{"formula": "delta-Cr(110) slab", "case": "top layer half a layer of Cr, then Cr", "expt.": "Cr (phase not stated): work function 4.5 eV (thermionic)", "xc": "r2SCAN", "work function [eV]": 4.0}
{"formula": "tetragonal LuCr4Al8(101) slab", "sg": "#139", "case": "top layer half a layer of Al, then Al and Cr2Al2", "xc": "r2SCAN", "work function [eV]": 4.4}
{"formula": "cubic ZrAuIn(311) slab", "sg": "#216", "case": "top layer In, then Zr", "xc": "r2SCAN", "work function [eV]": 3.9}
{"formula": "alpha-Ta3P(001) slab", "case": "top layer TaP, then 2 Ta", "xc": "r2SCAN", "work function [eV]": 4.1}
{"formula": "tetragonal ordered SrPt2Ga1.5Al0.5(101) slab", "sg": "#115", "case": "top layer half a layer of Sr, then PtGa", "xc": "r2SCAN", "work function [eV]": 2.9}
{"formula": "tetragonal U3Si(101) slab", "case": "top layer U, then USi", "xc": "r2SCAN", "work function [eV]": 3.4}
{"formula": "cubic ZrCu5(111) slab", "sg": "#216", "case": "top layer half a layer of Cu, then Cu and Zr", "xc": "r2SCAN", "work function [eV]": 4.5}
{"formula": "orthorhombic Cs5Cd2Tl11(001) slab", "sg": "#38", "case": "top layer Tl, then 2 Cs, Tl, 2 Tl, 2 Cs, 2 Tl (out of CsTl2) and 2 Cd", "xc": "r2SCAN", "work function [eV]": 1.7}
{"formula": "cubic Li2PdSb(100) slab", "sg": "#216", "case": "top layer half a layer of LiPd, then LiSb", "xc": "r2SCAN", "work function [eV]": 3.5}
{"formula": "cubic TaCr2(110) slab", "sg": "#227", "case": "top layer TaCr, then Cr", "xc": "r2SCAN", "work function [eV]": 4.5}
{"formula": "hexagonal ordered Hf0.5Zr0.5AuGa(10-10) slab", "sg": "#187", "case": "top layer half a layer of Au, then HfZr", "xc": "r2SCAN", "work function [eV]": 4.8}
{"formula": "Ni3P2", "sg": "C2/m", "case": "(100) surface, ending in half a plane of Ni over P", "xc": "r2SCAN", "work function [eV]": 5.0}
{"formula": "Y5In3", "sg": "P63/mcm", "case": "(0001) surface, ending in half a plane of Y over Y3In3", "xc": "r2SCAN", "work function [eV]": 3.0}
{"formula": "hexagonal SrNi2Ge(0001) slab", "sg": "#194", "case": "top layer Sr, then Ni", "xc": "r2SCAN", "work function [eV]": 3.2}
{"formula": "cubic ordered Mg0.5Zn0.5Ag(111) slab", "sg": "#225", "case": "top layer half a layer of Mg, then Ag", "xc": "r2SCAN", "work function [eV]": 3.6}
{"formula": "monoclinic TaS3(20-1) slab", "sg": "#12", "case": "top layer S, then S, Ta, S, S and Ta", "xc": "r²SCAN+rVV10", "work function [eV]": 6.0}
{"formula": "hexagonal NdCuSi(10-10) slab", "sg": "#194", "case": "top layer CuSi, then CuSi", "xc": "r2SCAN", "work function [eV]": 4.6}
{"formula": "cubic SmRh3C(110) slab", "sg": "#221", "case": "top layer half a layer of Rh, then SmRhC", "xc": "r2SCAN", "work function [eV]": 3.7}
{"formula": "cubic Ta6SnSb(110) slab", "sg": "#200", "case": "top layer half a layer of SnSb, then 2 Ta", "xc": "r2SCAN", "work function [eV]": 4.3}
{"formula": "tetragonal YbFe2Ge2(001) slab", "sg": "#139", "case": "top layer Ge, then 2 Fe", "xc": "r2SCAN", "work function [eV]": 4.6}
{"formula": "Pd3B", "sg": "P6322", "case": "(10-11) surface, ending in Pd over Pd and B", "xc": "r2SCAN", "work function [eV]": 4.8}
{"formula": "CaPdIn", "sg": "Pnma", "case": "(100) surface, ending in Ca over In", "xc": "r2SCAN", "work function [eV]": 2.7}
{"formula": "LaY5Sb6", "sg": "C2/m", "case": "(010) surface, ending in Y2Sb2 over LaYSb2", "xc": "r²SCAN+rVV10", "work function [eV]": 4.0}
{"formula": "Pt5Se4", "sg": "P21/c", "case": "(10-1) surface, ending in Se over Pt, Se and Pt", "xc": "r2SCAN", "work function [eV]": 5.5}
{"formula": "tetragonal YB4(221) slab", "sg": "#127", "case": "top layer 2 B, then Y", "expt.": "YB4 (phase not stated): work function 3.2 eV (1530 to 1890 K, Richardson value, powder cathode on Ta after conditioning, thermionic emission)", "xc": "r2SCAN", "work function [eV]": 4.2}
{"formula": "cubic La2Ir2O7(110) slab", "sg": "#227", "case": "top layer 2 O, then LaIr", "xc": "r2SCAN", "work function [eV]": 3.7}
{"formula": "hexagonal TmNi2Al3(11-20) slab", "sg": "#191", "case": "top layer 2 Al, then Al", "xc": "r2SCAN", "work function [eV]": 4.3}
{"formula": "monoclinic MgPtAu2O4(11-1) slab", "sg": "#10", "case": "top layer 2 O, then MgPtAu2", "xc": "r2SCAN", "work function [eV]": 5.5}
{"formula": "tetragonal Ta5B2P(101) slab", "sg": "#140", "case": "top layer half a layer of Ta, then P", "xc": "r2SCAN", "work function [eV]": 3.9}
{"formula": "orthorhombic Mn3Fe3Ga2(001) slab", "sg": "#47", "case": "top layer MnFe, then MnGa", "xc": "r2SCAN", "work function [eV]": 4.3}
{"formula": "Mn2CoGa", "sg": "Imm2", "case": "(101) surface, ending in half a plane of Mn over Co", "xc": "r2SCAN", "work function [eV]": 3.7}
{"formula": "tetragonal Y5AlTe4(100) slab", "sg": "#87", "case": "top layer half a layer of YTe, then YAl", "xc": "r²SCAN+rVV10", "work function [eV]": 3.5}